Calculated properties

Ca-Sn-Bi compound CaSn2Bi2 in R-3m, #166
functional: PET-OMat-S (machine-learned potential)
Voigt–Reuss–Hill shear modulus: 18.78 GPa
E_Hill: 47.46 GPa
C11: 65.83 GPa
C12: 20.66 GPa
C13: 23.70 GPa
C33: 40.42 GPa

Ca-Pt-Sn compound Ca2Pt3Sn in R-3m, #166, Pd dopant on a Pt site, site fraction 1/12
functional: DFT (LDA)
remark: doubtful: it includes the strain energy of another functional's geometry
substitution energy: 0.20 eV

Sr-Ga compound Sr2Ga3 in Fdd2, #43, (100)-oriented surface, film 7.8 angstroms in thickness
functional: SG4
electronic DOS in a window of about ±0.2 eV centered on the Fermi energy: 0.639 states/eV per atom

MgZn2SSe2 in I-4m2, #119
functional: DFT-PBEsol
remark: without LO-TO splitting
ω_max(Γ): 339 cm⁻¹

zirconium iridium arsenide ZrIrAs in Imm2, #44
functional: DFT-r2SCAN
lattice constant a: 4.143 Å
b: 6.955 Å
cell parameter along the c axis: 7.250 Å
crystal density: 11.39 g/cm^3
mean nearest-neighbour distance: 2.569 Å
minimum atomic pair distance r_min: 2.425 Å

La2AgCu, (110) film, about 8 Å thick, with Mg for the outermost Ag
functional: DFT-PBEsol
vacuum work function: 3.23 eV

AgAlSiTe4 in I-4, #82
functional: DFT-PBEsol
me*: 0.41 m_e

rubidium aluminum selenide RbAlSe2 in C2/c, #15
functional: DFT-r2SCAN
enthalpy of formation: -1.36 eV atom⁻¹

Ba2InO3Br (100) surface in P4/nmm, #129, film 4.2 angstroms in thickness
functional: DFT-PBEsol
conduction band minimum below the vacuum level: 2.98 eV

SrReSi in P4/nmm
functional: DFT-PBEsol
mean atomic volume: 23.1 Å^3/atom

Ta-W-Cu compound Ta2WCu, (110)-oriented slab, about 9 Å thick, with rhodium in place of the outermost copper
functional: HISS
vacuum work function: 4.86 eV

V-Mo compound V10Mo in C2/m, #12, (100)-oriented surface, film 10.6 angstroms in thickness
functional: DFT (LDA)
vacuum work function: 3.92 eV

Zr2Mo3WO16 in P1
functional: DFT-r2SCAN
mean nearest-neighbour (NN) distance of tungsten for a coordination number of 5: 1.884 Å

Cs2SnCl3Br (100) surface in I4mm, #107, film 13.7 angstroms in thickness
functional: DFT-HSE06
mean nearest-neighbour distance: 3.002 Å
vertical distance between the film's topmost and bottommost nuclei: 11.27 Å
minimum atomic pair distance r_min: 2.631 Å

U-Au compound UAu2 in P6/mmm, #191, (10-10)-oriented surface, film 12.4 angstroms in thickness
functional: PET-OMat-S (machine-learned potential)
remark: not the ground state
surface energy σ: 1.28 J/m2

Mg-Pt-Au compound Mg3PtAu2 in P4/mmm, #123
functional: DFT-HSE06
remark: doubtful: it includes the strain energy of another functional's geometry
enthalpy of formation: -0.71 eV atom⁻¹